Calculated properties

Q: What does r²SCAN+rVV10 give for cesium hexachlorotitanate [No. 225]?
A: The avg. on-site spring constant k of Cs is 31 N/m, the avg. on-site spring constant k of Ti is 205 N/m and the avg. on-site spring constant k of Cl is 73 N/m.